1. monoclinic intermetallic Ba₃Mg₄Cd₂Bi₆ in C2/m: r2SCAN meta-GGA net magnetic moment μ 0.0 μB per atom
2. hexagonal vanadium(II) sulfide (VS) in P6₃/mmc, (101̄1) facet: r2SCAN meta-GGA surface formation energy 1.4 J/m^2
3. orthorhombic zinc platinum oxide (ZnPt₃O₄) in Cmmm: r2SCAN meta-GGA net magnetic moment μ 0.0 μB per atom
4. hexagonal intermetallic Na₂TcPb in P6̄m2: r2SCAN meta-GGA volume 25 Å3/atom
5. CsSrYAs2 in Cmc21, no spin: r2SCAN meta-GGA formation energy per atom -1.2 eV per atom
6. triclinic B₁₇C₅ in P1: r2SCAN meta-GGA formation energy per atom -0.1 eV per atom
7. monoclinic In₂AsN in P2₁: r2SCAN+rVV10 density 6.19 g/cm3, E_hull (compound itself excluded from the hull) 60 meV per atom, E_coh 3.48 eV per atom, Fermi-level density of states 0.01 per eV per atom
8. rhombohedral aluminum tantalum nitride (AlTa₃N₆) in R3̄: r2SCAN meta-GGA formation energy per atom -1.3 eV per atom
9. tetragonal chromium iridium oxide (Cr₂IrO₆) in P4₂/mnm: r2SCAN meta-GGA volume 10 Å3/atom
10. TaSe5 in P21, no spin: r2SCAN+rVV10 calculated bandgap energy 0.0 eV
11. orthorhombic copper manganese gallium selenide (Cu₃MnGa₂Se₆) in Fdd2, (100) facet: r2SCAN meta-GGA surface formation energy 0.5 J/m^2
12. orthorhombic titanium germanide (Ti₅Ge) in Cmmm: r2SCAN meta-GGA net magnetic moment μ 0.0 μB per atom